formula & symmetry & case & functional & remark & result \\
\hline
4H-SiC & P6$_{3}$mc, hexagonal & substitutional boron impurity at the silicon site paired with interstitial carbon, 4H polytype, charge +1, on the Si site with 4 C at 1.88 to 1.89 Å, atom: Si with 4 C at 1.88 to 2.03 Å, 3.1 Å from the defect & DFT (r2SCAN) & - & ground-state q$_{Bader}$(Si) 2.64 e; change in Si Bader charge relative to the perfect crystal -0.09 e \\
clean TiSi$_{2}$(001) with the C54 structure & - & reaction Ru(cymene)(chd) → C16H21Ru* + H* (by C-H scission; Ru(cymene)(chd) = (1,3-cyclohexadiene)(p-cymene)ruthenium), cell footprint 1.57 nm² & RPBE//r2SCAN+rVV10 & r2SCAN+rVV10 missed its lab check on barriers; a higher saddle may lie on the way; the slab has a lower form & apparent activation energy relative to the separated reactants 0.06 eV \\
CH$_{3}$CH(CH$_{2}$)CH$_{3}$ ligand detachment from Rh(CH$_{3}$CH(CH$_{2}$)CH$_{3}$)F$_{5}$* to give RhF$_{5}$* and CH$_{3}$CH(CH$_{2}$)CH$_{3}$* on the Al/Rh termination of RhAl(110) & - & - & harmonic transition-state theory on rev-vdW-DF2 & this method missed its lab check on barriers; only an estimate, as no saddle converged; a reactant or product has no intact minimum & log10 of the backward rate constant in site⁻¹ s⁻¹ at 300 °C and unit coverages -5.3 \\
clean β-Si$_{3}$N$_{4}$(0001) slab & - & C atom (in C3H8Si; bonded to 2 H and Si, and to Si of the surface) of reacted SiMe3Cl (split into C3H8Si (on N and Si), H (on N) and Cl (on Si)), 0.67 nm⁻² coverage & PBEsol ΔSCF on r2SCAN+rVV10 geometries & its lab check passed, but had no case like this; the surface is metastable, as it has a lower form; other products may be lower & C 1s BE (vs. E$_{vac}$ of the adsorbate-free surface, one-point calibration to experiment) 288.98 eV \\
isolated neutral Cl–Os atom pair & - & lowest-energy electronic solution found, vs. two non-interacting atoms & scalar-relativistic r2SCAN & not checked against measurements & potential energy of interaction with the atoms 0.7 Å apart 574.8 eV; potential energy of interaction with the atoms 0.8 Å apart 347.4 eV; potential energy of interaction with the atoms 0.9 Å apart 211.5 eV \\
clean Cu(111) & - & reaction Ru(tmm)(CO)3 → Ru(CO)3* + tmm* (Ru(tmm)(CO)3 = tricarbonyl(trimethylenemethane)ruthenium) at a full inhibitor layer of benzenethiol (bound by PhSH → C6H5S* + ½ H2; 5.4 per nm²), 1.48 nm² surface unit cell, gas-phase pressure of 10 Pa & transition-state theory on rev-vdW-DF2//r2SCAN+rVV10 & not checked against measurements; a surface atom is drawn up, over an unknown barrier; from a constrained structure, not a true saddle; its electronic state is in doubt; the final products' energy is unknown; with estimated vibrations & log₁₀ of the net reaction rate per surface site (s⁻¹) at 150 °C, side reactions ignored -38.1; log₁₀ of the net reaction rate per surface site (s⁻¹) at 250 °C, side reactions ignored -30.9; log₁₀ of the net reaction rate per surface site (s⁻¹) at 350 °C, side reactions ignored -26.0 \\
SiO$_{2}$/4H-SiC stack with (0001) and (000-1) interfaces (model 2) & - & O atom (bonded to 2 Si at 1.61 Å with an angle of 138°; 5.4 Å into the amorphous SiO2 from the interface at the C face (000-1) of 4H-SiC) in a stack & HSE06 ΔSCF & atoms' shifts narrowly missed their lab check; one small model of the interface & oxygen 1s binding energy minus its average over the interior of the amorphous SiO$_{2}$ layer -0.15 eV \\
gaseous Si(GeH3)(OMe)3 & - & - & PBE0-D3(BJ) & - & μ 1.54 D; HOMO level -7.64 eV; calculated H-L gap 7.38 eV; zero-point vibrational energy 399.4 kJ mol⁻¹; molar entropy under standard conditions of pressure, 298 K 497 J/(mol K); harmonic ν̃ of the most intense IR band 1139 cm^-1 \\
diamond-cubic Ge & Fd-3m & As on Ge's site next to interstitial O, at the measured lattice, charge +1, atom: As with 4 Ge at 2.44 to 2.50 Å and 1 O at 2.85 Å, part of the defect & PBEsol ΔSCF on r2SCAN geometries & such values missed their lab check; one k-point can split like atoms by about 0.3 eV; less sure, as charge may have moved towards the hole & As 3d binding energy minus that of arsenic substituting for germanium in charge state +1 -0.13 eV \\
Hf$_{0.5}$Zr$_{0.5}$O$_{2}$:Sr (Pca2₁, 3.12% cation-site substitution, 1.56% of O sites vacant for charge balance) & - & Zr$_{16}$Hf$_{15}$SrO$_{63}$ SQS (one configuration), (111) film, in-plane strain +1% biaxial, single domain, long axis labelled 1, polarization axis labelled 3 with its sense taken from the fluorite parent & DFT (r2SCAN) & not checked against measurements & elastic stiffness coefficient c44 (Voigt notation) 84 GPa; elastic stiffness coefficient c55 (Voigt notation) 72 GPa; elastic stiffness coefficient c66 (Voigt notation) 107 GPa \\
third transition state in the aqueous cleavage of the Mo-O bond of MoO2(OH)-OMoO2OH (a cluster model of MoO3) by H2O2 (keeping its O-O bond) & - & 3 further explicit waters, etchant at 1 mol/L, a path on which the metal first binds the new group; at this point: Mo-O breaks & B3LYP-D4/C-PCM & - & r(Mo–O_leaving) 2.978 Å; magnitude of the unstable-mode frequency 54 cm^-1 \\
amorphous Al2O3 with 7.2 OH per nm² & - & reaction [C4H10N]* + MoO2Cl2 → Cl* + [C4H10N]MoO2Cl at a full inhibitor layer of butylamine (bound by BuNH2 + OH* → C4H10N* + H2O; 3.6 per nm²), 1.11 nm² cell & r2SCAN+rVV10 & not checked against measurements; one patch of a glass that a learned potential made; the separated products may be too high; the slab has a lower form & reaction energy to the fully separated products, referenced to the separated reactants -0.13 eV \\
a-TiO$_{2}$ (4.1 OH/nm²) & - & reaction O-H* + Hf(NMe2)4 → O-Hf(NMe2)3* + HNMe2 (Hf(NMe2)4 = tetrakis(dimethylamido)hafnium) at a full inhibitor layer of trimethoxy(propyl)silane (bound by Si(nPr)(OMe)3 + H* → SiC5H13O2* + CH4O; 2.0 per nm²), less one molecule per cell,, 1.46 nm² surface unit cell, gas-phase pressure of 10 Pa & transition-state theory on optB88-vdW//r2SCAN+rVV10 & not checked against measurements; from a constrained structure, not a true saddle; one patch of a glass that a learned potential made; with estimated vibrations & log₁₀ of the net reaction rate per surface site (s⁻¹) at 150 °C, side reactions ignored 4.1; log₁₀ of the net reaction rate per surface site (s⁻¹) at 250 °C, side reactions ignored 3.7; log₁₀ of the net reaction rate per surface site (s⁻¹) at 350 °C, side reactions ignored 2.3 \\
aqueous cleavage of the Si-O bond of Si(OH)-O at a bridgehead of the cage Si(OSiH2O)3SiH (a cluster model of SiO2) by HF with H3O⁺ & - & 3 additional explicit water molecules, 1 M preassociated etchant, associative pathway & ωB97M-V/SMD//B3LYP-D4 & this method missed its lab check; the change with temperature is unreliable & ΔG‡ at 80 °C (maximum rise in G from the reactants or any prior minimum) 82.4 kJ mol⁻¹; log₁₀(k$_{TST}$/s⁻¹) per bond (80 °C, [preassociated etchant] = 1 M) 0.7 \\
an O vacancy with added H near the interface of amorphous Al2O3 on bixbyite In2O3(001) & - & 5.2 Å into the amorphous Al2O3 from interface 1 & hybrid DFT (HSE06) & one site in one model; the passivant doesn't stay bonded at the defect & integrated spin density in charge state +3 0.00 Bohr magnetons; nearest-neighbour distance of the H atom (H–O), q = +3 0.962 Å; IAO charge of the H atom, charge state +3 0.40 e \\
Si & - & substitutional platinum paired with substitutional tin, total magnetization (μB): 0 for q = +2, 1 for q = +1 & hybrid DFT (HSE06) & from an extrapolated curve; such barriers missed their lab check, and real ones can be far lower & classical barrier for electron capture at charge state +2 (configuration-coordinate diagram) 1.73 eV \\
a-Al$_{2}$O$_{3}$ on monolayer MoS$_{2}$ & - & added F atom (bonded to 1 Al at 1.66 Å; 0.8 Å into the amorphous Al2O3 from the interface) at an O dangling bond (backed by one Al) with F in place of the O (charge 0; 0.8 Å into the amorphous Al2O3 from the interface) in a stack & r2SCAN ΔSCF on HSE06+D3(BJ) geometries & atoms' shifts narrowly missed their lab check; one small model of the interface & core-level F 1s binding energy (from the valence band maximum of monolayer MoS2, calibrated to one measured line) 683.84 eV \\
RuSi & Pm$\bar{3}$m, cubic & anti-site disordering, S$_{LRO}$ = 0.75, versus 1 for the ordered crystal and 0 for random site occupancy & DFT (PBEsol) & the lattice partly rebuilt itself on relaxing; a cell changed shape, which a film might not allow; not fully relaxed & typical nearest-neighbor distance d(Ru–Ru) 2.78 Å; typical separation of Ru from its nearest Si neighbour 2.39 Å; typical nearest-neighbor distance d(Si–Si) 2.62 Å \\
parallel-aligned InSe homobilayer with AbbA-BccB stacking order & - & 0.5 GPa out-of-plane compression, bottom-to-top site notation, anions capitalized & optB86b-vdW & not checked against measurements & VB edge position relative to E$_{vac}$ on the upper side -5.787 eV; conduction-band minimum (CBM) measured from the upper-surface vacuum level -4.794 eV \\
CH$_{3}$NHCH$_{2}$* → CH$_{3}$NHCH* + H* on Ir(111) & - & - & harmonic transition-state theory on optB88-vdW//rev-vdW-DF2 & the same calculation in rev-vdW-DF2 missed its lab check on barriers & log10 of the rate constant of the forward reaction in s⁻¹ at 200 °C 8.1; log10 of the rate constant of the forward reaction in s⁻¹ at 300 °C 8.9; log10 of the rate constant of the forward reaction in s⁻¹ at 400 °C 9.5; log10 of the backward rate constant in site⁻¹ s⁻¹ at 300 °C and unit coverages 6.9 \\
CoSi$_{2}$ & Fm$\bar{3}$m, cubic & freestanding 3.01-nm-thick (110)-oriented thin film, conduction along [001] at 300 K, 16 atomic planes thick & DFT (r2SCAN) & not checked against measurements & Sharvin conductance per unit width 21.5 G₀/nm; specific ballistic conductance G$_{b}$/A 0.555 ×10¹⁵ S/m²; (G$_{bal}$/A)/(G$_{bal}$/A)_bulk 0.701; conductivity normalised by its bulk value at the same constant τ 0.478 \\
cubic CaF$_{2}$ & - & substitutional lanthanum impurity at the calcium site, most stable configuration of each charge state & DFT (r2SCAN) & the supercell may bias an open shell's anisotropy; not checked against measurements & lowest (most negative or least positive) strain derivative of the formation energy among defect orientations, (001) biaxial tension, q = 0 -132 meV/%; biaxial strain coefficient of the defect formation energy ((001) plane, tensile positive), highest value over all orientations, charge state 0 -93 meV/%; rate of change of the formation energy with uniaxial-stress tensile strain along [110], q = 0, lowest value over orientations -35 meV/%; dE_f/dε for uniaxial stress ∥ [110] (ε > 0 in tension, q = 0, max. over orientations) -25 meV/% \\
ZrO$_{2}$ + 25 at.% Sn (cation basis), orthorhombic Pbca, antipolar & - & zero stress, one Zr$_{24}$Sn$_{8}$O$_{64}$ special quasirandom structure (SQS) & DFT (r2SCAN) & not checked against measurements & shortest axis of the pseudocubic unit cell 5.037 Å; median of the three pseudocubic lattice parameters 5.091 Å; largest pseudocubic lattice parameter 5.249 Å \\
conversion of singlet octahedral [AlCl(OH)(H2O)4]⁺ to singlet trigonal bipyramidal [AlCl(OH)(H2O)3]⁺ in aqueous solution & - & water in the balanced reaction taken as liquid & ωB97M-V/SMD//B3LYP-D4 with no outer waters & not checked against measurements & standard Gibbs energy change at 25 °C 12.4 kJ mol⁻¹ \\